DFT results

According to DFT (r2SCAN), a recoiling O atom in InGaZnO4 (layered, Ga/Zn-ordered structure, axes b < a < c, bonded to 2 Ga and 2 Zn, 182-atom cell at 0 K, kicked along [0.39 -1 -0.17], 62° from pointing at a bonded neighbour, on a line that passes 0.5 Å from the O atom 4.2 Å ahead, one trajectory after a recoil of 14.3 eV) (remark: not checked against measurements) has an E_stored (relaxed defect configuration) of 6.19 eV. At the r2SCAN molecular dynamics level, a recoiling Ga atom in GaP [F-43m] (bonded to 4 P, 144-atom cell at 0 K, kicked about 3° off [110], 38° from pointing at a bonded neighbour, on a line that passes 0.2 Å from the Ga atom 3.9 Å ahead) (remark: not checked against measurements) shows a stored energy of the relaxed damage for a recoil energy of 14.3 eV of 6.43 eV. According to PBEsol on r2SCAN geometries, a knocked-on molybdenum atom in molybdenum disulfide (2H stacking, CN = 6 (S), 150-atom cell, 0 K, cell parameters from r2SCAN+rVV10, launched in the [-1 0.5 0.5 0.29] direction, 24° off the nearest bond, miss distance 1.0 Å from the S atom 2.2 Å in front, one MD trajectory, 20.6 eV PKA) (remark: not checked against measurements; run without spin, though a magnetic state lies lower) has an E_stored (relaxed defect configuration) of 8.40 eV. According to PBEsol on r2SCAN geometries, a knocked-on boron atom in boron nitride [#216] (primary knock-on atom with 4 bonds to N, given 35.7 eV of kinetic energy along [-1 -0.72 0.65], 11° from head-on with a bonded neighbor, aimed 0.3 Å wide of the N atom 1.5 Å ahead, one 184-atom simulation at 0 K) (remark: not checked against measurements) has an E_stored (relaxed defect configuration) of 13.91 eV.